Calculated properties

According to TASK, an O vacancy near the interface of amorphous SiO2 on amorphous InGaZnO4 (3.2 Å into the amorphous SiO2 from interface 1, at a site bonded to 2 Si) (remark: one site in one model; a metastable level in HSE06; the same calculation in HSE06 missed its lab check) has a (+1/0) charge transition level above the VBM of amorphous InGaZnO₄ of 0.28 eV. At the r2SCAN level, an O vacancy with 2 N in place of 2 O beside it near the interface of amorphous Al₂O₃ on amorphous InGaZnO₄ (0.2 Å into the amorphous InGaZnO4 from interface 1) (remark: one site in one model; one charge is only metastable; the defect moves or rebonds away from this site; includes a wider rearrangement of the stack; an unsure charge correction; the same calculation in HSE06 missed its lab check) shows a (+4/+3) charge transition level above the VBM of amorphous InGaZnO₄ of 2.36 eV.